At the r2SCAN ΔSCF level, Se on Si's site next to Te on Si's site in diamond cubic Si in Fd-3m (charge 0, atom: Si with 3 Si at 2.33 to 2.34 Å and 1 Te at 2.57 Å, 2.6 Å from the defect) (remark: such values missed their lab check; one k-point can split like atoms by about 0.3 eV; the frozen core may make Si's shifts 10 to 20% too large) shows a Si 2p initial-state CLS vs. defect-free bulk of 0.57 eV.